Calculated properties

According to r2SCAN+rVV10, amorphous Te-Ge-Sb (6 at.% Ge and 6 at.% Sb, balance Te) (remark: a learned potential made the glass) has a density of 5.736 g/cm³, a Young's modulus of 19.9 GPa, a mean coordination of 2.43, a mean bond length of 2.825 Å and a formation energy of 0.0951 eV/atom.

According to DFT-r2SCAN, W-Si-Zr glass (26 at.% Si and 22 at.% Zr, balance W) (remark: a learned potential made the glass) has a density of 12.09 g/cm³, a mean coordination of 12.2, a mean bond length of 2.887 Å and a formation energy of -0.0549 eV/atom.

According to r2SCAN+rVV10, amorphous Si76La24 oxynitride with 18% N (remark: a learned potential made the glass) has a density of 3.544 g/cm³, a Young's modulus of 87.9 GPa, a mean coordination of the cations of 4.70, a mean bond length of 1.968 Å and a formation energy of -2.79 eV/atom.

At the DFT-r2SCAN level, amorphous W-N-P (23 at.% N and 5 at.% P, balance W) (remark: a learned potential made the glass) shows a density of 16.09 g/cm³, a mean coordination of 10.3, a mean bond length of 2.704 Å and a formation energy of 0.126 eV/atom.

At the r2SCAN+rVV10 level, amorphous Te-Sb-Se-Ge (29 at.% Sb, 20 at.% Se and 6 at.% Ge, balance Te) (remark: a learned potential made the glass) shows a density of 5.556 g/cm³, a Young's modulus of 18.8 GPa, a mean coordination of 2.58, a mean bond length of 2.763 Å and a formation energy of -0.0463 eV/atom.

According to r2SCAN+rVV10, amorphous Zr36La26Si26Ti12 oxide (remark: a learned potential made the glass) has a density of 4.814 g/cm³, a Young's modulus of 98.6 GPa, a mean coordination of the cations of 5.88, a mean bond length of 2.142 Å and a formation energy of -3.49 eV/atom.

According to r2SCAN+rVV10, amorphous Si50Hf40La10 oxide (remark: a learned potential made the glass) has a density of 5.402 g/cm³, a Young's modulus of 89.5 GPa, a mean coordination of the cations of 5.11, a mean bond length of 1.966 Å and a formation energy of -3.33 eV/atom.

At the DFT-r2SCAN level, amorphous Co60B28Ni12 (remark: a learned potential made the glass) shows a density of 8.131 g/cm³, a mean coordination of 12.0, a mean bond length of 2.353 Å and a formation energy of -0.00583 eV/atom.

At the r2SCAN+rVV10 level, amorphous Si37.6B2O24.8N35.6 (remark: a learned potential made the glass) shows a density of 2.880 g/cm³, a Young's modulus of 195 GPa, a mean coordination of the cations of 3.99, a mean bond length of 1.696 Å and a formation energy of -1.74 eV/atom.

At the r2SCAN+rVV10 level, amorphous Al52Nb29Hf14Si5 oxide (remark: a learned potential made the glass) shows a density of 4.656 g/cm³, a Young's modulus of 121 GPa, a mean coordination of the cations of 5.14, a mean bond length of 1.905 Å and a formation energy of -3.14 eV/atom.

At the DFT-r2SCAN level, Ni-Mg-P glass (36 at.% Mg and 12 at.% P, balance Ni) (remark: a learned potential made the glass) shows a density of 5.150 g/cm³, a mean coordination of 11.8, a mean bond length of 2.673 Å and a formation energy of -0.237 eV/atom.

According to r2SCAN+rVV10, amorphous Sb-Se-Te-As (24 at.% Se, 20 at.% Te and 6 at.% As, balance Sb) (remark: a learned potential made the glass) has a density of 5.732 g/cm³, a Young's modulus of 25.0 GPa, a mean coordination of 2.69, a mean bond length of 2.783 Å and a formation energy of -0.0350 eV/atom.

At the DFT-r2SCAN level, Zr-Pd glass (43 at.% Pd, balance Zr) (remark: a learned potential made the glass) shows a density of 8.322 g/cm³, a mean coordination of 12.2, a mean bond length of 3.031 Å and a formation energy of -0.494 eV/atom.

At the r2SCAN+rVV10 level, amorphous tantalum bismuth titanium hafnium oxide (Ta0.58Bi0.19Ti0.16Hf0.07O2.195) (remark: a learned potential made the glass) shows a density of 7.623 g/cm³, a Young's modulus of 89.5 GPa, a mean coordination of the cations of 5.82, a mean bond length of 2.050 Å and a formation energy of -2.87 eV/atom.

At the DFT-r2SCAN level, Fe-Nb-Si glass (20 at.% Nb and 15 at.% Si, balance Fe) (remark: a learned potential made the glass) shows a density of 7.485 g/cm³, a mean coordination of 12.5, a mean bond length of 2.656 Å and a formation energy of -0.0390 eV/atom.

According to r2SCAN+rVV10, amorphous Se-S-Ge (21 at.% S and 15 at.% Ge, balance Se) (remark: a learned potential made the glass) has a density of 3.751 g/cm³, a Young's modulus of 12.5 GPa, a mean coordination of 2.30, a mean bond length of 2.320 Å and a formation energy of -0.0520 eV/atom.

According to r2SCAN+rVV10, amorphous Ge-Te-Ga (44 at.% Te and 6 at.% Ga, balance Ge) (remark: a learned potential made the glass) has a density of 5.472 g/cm³, a Young's modulus of 37.7 GPa, a mean coordination of 3.19, a mean bond length of 2.642 Å and a formation energy of 0.0365 eV/atom.

At the r2SCAN+rVV10 level, amorphous zinc indium tin tungsten oxide (Zn0.45In0.21Sn0.18W0.16O1.605) (remark: a learned potential made the glass) shows a density of 6.574 g/cm³, a Young's modulus of 95.0 GPa, a mean coordination of the cations of 5.14, a mean bond length of 2.031 Å and a formation energy of -1.83 eV/atom.

According to DFT-r2SCAN, Fe-Co-Nb-Cu glass (12 at.% Co, 10 at.% Nb and 9 at.% Cu, balance Fe) (remark: a learned potential made the glass) has a density of 8.049 g/cm³, a mean coordination of 12.6, a mean bond length of 2.624 Å and a formation energy of 0.142 eV/atom.

According to r2SCAN+rVV10, amorphous Ge-Se-S-Si (30 at.% Se, 21 at.% S and 17 at.% Si, balance Ge) (remark: a learned potential made the glass) has a density of 3.692 g/cm³, a Young's modulus of 29.1 GPa, a mean coordination of 2.94, a mean bond length of 2.352 Å and a formation energy of -0.264 eV/atom.

At the r2SCAN+rVV10 level, amorphous indium zinc gallium silicon oxide (In0.65Zn0.18Ga0.11Si0.06O1.44) (remark: a learned potential made the glass) shows a density of 6.354 g/cm³, a Young's modulus of 106 GPa, a mean coordination of the cations of 5.27, a mean bond length of 2.091 Å and a formation energy of -1.86 eV/atom.

According to r2SCAN+rVV10, amorphous Zr81Al13Sc6 oxynitride with 20% N (remark: a learned potential made the glass) has a density of 5.245 g/cm³, a Young's modulus of 147 GPa, a mean coordination of the cations of 6.03, a mean bond length of 2.114 Å and a formation energy of -3.18 eV/atom.

At the r2SCAN+rVV10 level, amorphous aluminum hafnium lanthanum oxide (Al0.4Hf0.34La0.26O1.67) (remark: a learned potential made the glass) shows a density of 6.396 g/cm³, a Young's modulus of 117 GPa, a mean coordination of the cations of 5.77, a mean bond length of 2.143 Å and a formation energy of -3.55 eV/atom.

According to r2SCAN+rVV10, amorphous Ge-Te-Se (29 at.% Te and 23 at.% Se, balance Ge) (remark: a learned potential made the glass) has a density of 5.225 g/cm³, a Young's modulus of 29.6 GPa, a mean coordination of 2.95, a mean bond length of 2.629 Å and a formation energy of -0.0225 eV/atom.